Computed values

Q: What does HSE06-D3(BJ)//r2SCAN+rVV10 give for the reaction [C11H19O2]* + HfCp(NMe2)3 → NMe2* + [C11H19O2]Hf(C5H5)(NMe2)2 (HfCp(NMe2)3 = (cyclopentadienyl)tris(dimethylamido)hafnium) at a full inhibitor layer of 2,2,6,6-tetramethyl-3,5-heptanedione (enol) (bound by Hthd + OH* → C11H19O2* + H2O; 1.4 per nm²) on a-SiO2 slab with 4.1 surface OH per nm² (1.45 nm² cell) (remark: not checked against measurements; from a constrained structure, not a true saddle; one patch of a glass that a learned potential made; the reference layer relaxed to a lower form; the slab has a lower form)?
A: The transition-state energy (relative to the separated reactants) is 3.50 eV and the activation barrier (from the adsorbed state) is 4.42 eV.